First-principles data

Mg8Si3Ge (space group Pm-3m) by PBE+D3 (remark: doubtful: it includes the strain energy of another functional's geometry) → Mg2Ge–Mg2Si mixing energy (Fm-3m endmembers as reference) 0.229 meV/atom
ordered Mg2Si0.5Ge0.5 (space group P4/mmm) by PBE+D3 (remark: doubtful: it includes the strain energy of another functional's geometry) → Mg2Ge–Mg2Si mixing energy (Fm-3m endmembers as reference) 0.311 meV/atom